When the (10-10) surface of CoAg in R-3m (5.4 Å film) is calculated with GGA-PBEsol, the average DOS within approximately ±0.2 eV of the Fermi level is 1.194 states/eV per atom, the spin polarization P close to the Fermi level is -73.24 % and the highest spin magnetic moment among all atomic sites is 1.807 μB.
When the (001) surface of SnC in Fm-3m (11.9 Å film) is calculated with PBE+SOC (remark: doubtful), the average DOS within approximately ±0.2 eV of the Fermi level is 0.374 states/eV per atom.
When a (100) film of Al2Cu (about 9 Å thick) is calculated with GGA-PBEsol, the average DOS within approximately ±0.2 eV of the Fermi level is 0.369 states/eV per atom.
When the (0001) surface of δ-Al3Ni2 in P-3m1 (4.9 Å film) is calculated with DFT-LDA, the average DOS within approximately ±0.2 eV of the Fermi level is 0.342 states/eV per atom.
We ran WC on the (100) facet of TaReSi₄ in C2/m (7.9 Å slab) and found that its average DOS within approximately ±0.2 eV of the Fermi level is 0.572 states/eV per atom.
When the (110) facet of HfTiGe₂Si₂ in F222 (8.7 Å slab) is calculated with DFT-LDA, the average DOS within approximately ±0.2 eV of the Fermi level is 0.544 states/eV per atom.
When the (100) surface of Ni2GeSi in Pmn21 (10.2 Å film) is calculated with GGA-PBEsol, the average DOS within approximately ±0.2 eV of the Fermi level is 0.393 states/eV per atom.
When molybdenum phosphide in P6₃/mmc is calculated with DFT-LDA, the average DOS within approximately ±0.2 eV of the Fermi level is 0.421 states/eV per atom and the mean carrier speed at the Fermi energy is 6.083 10⁵ m/s.
We ran GGA-PBE on a (110) surface slab of cobalt aluminide (~10 Å thick, outermost Al replaced by Pt) and found that its average DOS within approximately ±0.2 eV of the Fermi level is 0.987 states/eV per atom, its spin polarization P close to the Fermi level is -48.66 % and its highest spin magnetic moment among all atomic sites is 1.471 μB.
We ran LDA (VWN) on the (001) facet of Zr₂TaC₂N in I4/mmm (20.5 Å slab) and found that its average DOS within approximately ±0.2 eV of the Fermi level is 0.288 states/eV per atom.
We ran rSCAN on the (001) facet of nickel in Fm3̄m (10.4 Å slab) and found that its average DOS within approximately ±0.2 eV of the Fermi level is 1.228 states/eV per atom, its spin polarization P close to the Fermi level is -77.80 % and its highest spin magnetic moment among all atomic sites is 0.880 μB.
We ran GGA-PBEsol on a (111) film of LiCd (about 8 Å thick) and found that its average DOS within approximately ±0.2 eV of the Fermi level is 0.428 states/eV per atom.
We ran revPBE on the (100) facet of petříčekite (copper diselenide) (5.1 Å slab) and found that its average DOS within approximately ±0.2 eV of the Fermi level is 0.603 states/eV per atom.
When the (11-20) surface of SrLa in P-6m2 (11.6 Å film) is calculated with PBE+D3(BJ), the average DOS within approximately ±0.2 eV of the Fermi level is 1.911 states/eV per atom.
We ran GGA-PBEsol on the (100) facet of rutile rhodium dioxide (11.2 Å slab) and found that its average DOS within approximately ±0.2 eV of the Fermi level is 0.839 states/eV per atom.
When the (100) facet of TiTaGeSi₃ in C2 (4.2 Å slab) is calculated with AM05, the average DOS within approximately ±0.2 eV of the Fermi level is 0.443 states/eV per atom.
When the (110) surface of B2 ScAl in Pm-3m (16.6 Å film) is calculated with WC, the average DOS within approximately ±0.2 eV of the Fermi level is 0.563 states/eV per atom.
We ran PBE+D3(BJ) on the (110) facet of SrAg₂ in Imma (8.2 Å slab) and found that its average DOS within approximately ±0.2 eV of the Fermi level is 0.487 states/eV per atom.
When the (100) facet of TiW in Cmmm (6.3 Å slab) is calculated with r2SCAN meta-GGA, the average DOS within approximately ±0.2 eV of the Fermi level is 1.601 states/eV per atom.
We ran r2SCAN meta-GGA on a (110) surface slab of MnZnS₂ (thickness ≈ 7 Å, indexed as {100} in the underlying cubic cell, Sn substituted for the outermost Mn) and found that its average DOS within approximately ±0.2 eV of the Fermi level is 0.104 states/eV per atom and its highest spin magnetic moment among all atomic sites is 4.083 μB.
When Sn₄Ge₃ in C2/m is calculated with optB88-vdW, the average DOS within approximately ±0.2 eV of the Fermi level is 0.458 states/eV per atom.
When the (112̄0) facet of HfZrC₂ in P6̄m2 (10.0 Å slab) is calculated with GGA-PBEsol, the average DOS within approximately ±0.2 eV of the Fermi level is 0.393 states/eV per atom.
When the (100) facet of TiGaSb in Fdd2 (3.9 Å slab) is calculated with GGA-PBEsol, the average DOS within approximately ±0.2 eV of the Fermi level is 0.653 states/eV per atom.
When the (111) facet of δ-titanium hydride in Fm3̄m (12.8 Å slab) is calculated with optB88-vdW, the average DOS within approximately ±0.2 eV of the Fermi level is 0.723 states/eV per atom.